Calculations on C10H11ClN3O4P (P-1) with r2SCAN+rVV10 yield a nearest neighbours (P–O) of 1.47 Å and a nearest neighbours (C–Cl) of 1.74 Å.
With r²SCAN, we obtain for LaSe2F (P-1) a mean Bader basin volume (La) of 20.2 Å³, a mean Bader basin volume (Se) of 31.6 Å³ and a mean Bader basin volume (F) of 12.3 Å³.
With r2SCAN+U shifted to the HSE06 gap, we obtain for F4 Mn1 (I41md) an onset of direct absorption at 1 per μm of 4.12 eV, a theoretical onset above band gap of 0.19 eV, an onset of direct absorption at 10 per μm of 4.50 eV, a direct absorption at 589 nm of 0.00 per μm and an efficiency of an ideal solar cell 0.5 μm thick by direct absorption of 0.0 %.
Calculations on C9H11ClN2O (P-1) with HSE06 yield a theoretical band gap of 3.7 eV.
With r²SCAN, we obtain for Co2 Cr1 N1 Zn1 (P4/mmm) a volume of 11 Å³ per atom.
Calculations on Ba1 O8 Th1 V2 (P-3m1) with r2SCAN shifted to the HSE06 gap yield a refractive index at long wavelengths of 1.87, an electronic permittivity of 3.50, a refractive index at 589 nm of 1.91, a birefringence at long wavelengths of 0.081, a birefringence at 589 nm of 0.081 and a Abbe number of 28.
Calculations on Br6 Li1 Rb1 Re1 (P-31c) with r2SCAN+rVV10 shifted to the HSE06 gap yield an onset of direct absorption at 1 per μm of 2.97 eV, a theoretical onset above band gap of 0.12 eV, an onset of direct absorption at 10 per μm of 3.74 eV, a direct absorption at 589 nm of 0.00 per μm and an efficiency of an ideal solar cell 0.5 μm thick by direct absorption of 3.9 %.
Calculations on Ca1 O6 Rh1 Sb1 (P-31c) with r²SCAN yield a nearest neighbours (Rh–O) of 1.96 Å, a nearest neighbours (Sb–O) of 1.99 Å and a nearest neighbours (Ca–O) of 2.38 Å.
With r2SCAN+rVV10, we obtain for As1 K3 S4 (Pnma) a gap slope with pressure of 39.3 meV/GPa, a theoretical gap slope with log volume of -0.81 eV, a theoretical least direct gap slope with log volume of -0.81 eV and a hydrostatic bulk modulus of 20.6 GPa.
Calculations on C25H34O3 (P1) with r2SCAN+rVV10 yield an elastic constant (C24) of -4.5 GPa, an elastic constant (C25) of 2.2 GPa, an elastic constant (C26) of 0.1 GPa, an elastic constant (C34) of -2.5 GPa, an elastic constant (C35) of 1.2 GPa and an elastic constant (C36) of -2.2 GPa.
With r2SCAN+rVV10, we obtain for Al1 S3 Tl3 (P21/c) a volume of 27 Å³ per atom.
With r2SCAN with spin–orbit coupling, we obtain for Cs2 O19 Si8 Zn2 (C2) a valence spin splitting of 5 meV and a conduction spin splitting of 0.00 meV.
With r²SCAN, we obtain for Ba1 Cu2 Ge2 (P4/nmm) an absorption of a small sphere in water (400 to 700 nm) of 24 μm²/μm³ and an absorption of a small sphere in water (700 to 1350 nm) of 6.3 μm²/μm³.
With HSE06, we obtain for As4 Mn3 O16 Zn3 (P21/c) a theoretical least direct gap of 3.19 eV.
With r²SCAN, we obtain for Ba6 Ga3 O1 (P21) an electrons per atom (filled shells, Ba 5p) of 5.9, a band centre from the Fermi level (filled shells, Ba 5p) of -14.23 eV, an electrons per atom (filled shells, Ga 4s) of 1.6, a band centre from the Fermi level (filled shells, Ga 4s) of -5.53 eV, an electrons per atom (filled shells, Ga 4p) of 3.0 and a band centre from the Fermi level (filled shells, Ga 4p) of -0.88 eV.
With r²SCAN, we obtain for Bi2 Mg1 Pd9 (P4/mmm) a theoretical band gap of 0.0 eV.
With r²SCAN, we obtain for K1 Pa1 Rh1 S3 (Cmcm) a nearest neighbours (Rh–S) of 2.33 Å, a nearest neighbours (Pa–S) of 2.72 Å and a nearest neighbours (K–S) of 3.21 Å.
Calculations on Mn1 O12 S3 Ti1 (R3c) with r2SCAN+U yield a field gradient Vzz (Mn) of -1.04 ×10²¹ V/m², a field gradient's asymmetry (Mn) of 0.00, a quadrupole coupling size (Mn) of 8.33 MHz, a highest NQR line (Mn) of 2.50 MHz, a field gradient Vzz (Ti) of -1.02 ×10²¹ V/m² and a field gradient's asymmetry (Ti) of 0.00.
Calculations on Ga3 Zn2 (C2/m) with r²SCAN (remark: elastically unstable) yield a density of 6.86 g/cm³.
With r²SCAN, we obtain for YPt2Ge (Pnma) a unscreened plasma energy of free electrons of 2.70 eV, a least unscreened plasma energy over polarisations of 2.12 eV, a lowest plasmon of 13.91 eV, a sunlight absorbed by an opaque piece of 48 %, a daylight through a 10 nm film of 22 % and a width of hyperbolic range of 0.00 eV.
With r²SCAN, we obtain for Ga1 Mn3 Zr2 (P63/mmc) an energy of formation of -0.3 eV per atom.
With r²SCAN, we obtain for Mg1 Pd6 Si4 (P-6m2) a field gradient Vzz (Mg) of -0.36 ×10²¹ V/m², a field gradient's asymmetry (Mg) of 0.00, a quadrupole coupling size (Mg) of 1.72 MHz and a highest NQR line (Mg) of 0.515 MHz.
With r2SCAN+U, we obtain for Co1 O7 Sr3 Ta1 (Fmm2) a field gradient Vzz (Co) of 18.5 ×10²¹ V/m², a field gradient's asymmetry (Co) of 0.45, a quadrupole coupling size (Co) of 188 MHz, a highest NQR line (Co) of 39.3 MHz, a field gradient Vzz (Ta) of -12.8 ×10²¹ V/m² and a field gradient's asymmetry (Ta) of 0.22.
Calculations on K2 Np3 O12 Rh1 (P1) with r2SCAN+U yield a mean Bader charge (K) of 0.91 e, a mean Bader charge (Rh) of 1.78 e, a mean Bader charge (Np) of 2.86 e and a mean Bader charge (O) of -1.01 e.
With r²SCAN, we obtain for Gd1 O8 P2 Rb3 (P-3m1) a nearest neighbours (P–O) of 1.51 Å, a nearest neighbours (Gd–O) of 2.28 Å and a nearest neighbours (Rb–O) of 2.71 Å.
With r²SCAN, we obtain for Bi1 In1 O3 (R-3) an electron density of states mass of 0.51 m_e, an effective density of conduction states at 300 K of 9.2e+18 per cm³, a distance to the next conduction band of 3.03 eV, a hole mass of 4.1 m_e, a hole density of states mass of 6.9 m_e and an effective density of valence states at 300 K of 4.5e+20 per cm³.
Calculations on LaRh2SnSb (P4/nmm) with r²SCAN yield an electrons per atom (filled shells, La 5d) of 2.1, a band centre from the Fermi level (filled shells, La 5d) of -2.35 eV, an electrons per atom (filled shells, La 4f) of 0.2, a band centre from the Fermi level (filled shells, La 4f) of -1.75 eV, an electrons per atom (filled shells, Rh 4d) of 8.5 and a band centre from the Fermi level (filled shells, Rh 4d) of -2.52 eV.
Calculations on Ba2 Cu1 Pd1 Zn6 (Fm-3m) with r²SCAN yield a volume of 23 Å³ per atom.
Calculations on C36H36N2Si2 (P-1) with r2SCAN+rVV10 yield a mean Bader basin volume (N) of 13.4 Å³, a mean Bader basin volume (H) of 6.8 Å³, a mean Bader basin volume (Si) of 4.4 Å³ and a mean Bader basin volume (C) of 12.2 Å³.
Calculations on Ge1 In3 Sr2 Zn4 (P-4m2) with r²SCAN yield a resistivity times mean free path along worst axis of 31.8 ×10⁻¹⁶ Ω m².
With r²SCAN, we obtain for Ag1 Cu1 Sb1 (I4/mmm) a states at Fermi level with spin-orbit coupling of 0.37 per eV per atom.
With r2SCAN+rVV10, we obtain for Mg1 Te1 (I4/m) a field gradient Vzz (Mg) of 0.65 ×10²¹ V/m², a field gradient's asymmetry (Mg) of 0.26, a quadrupole coupling size (Mg) of 3.13 MHz, a highest NQR line (Mg) of 0.928 MHz, a field gradient Vzz (Te) of 6.61 ×10²¹ V/m² and a field gradient's asymmetry (Te) of 0.93.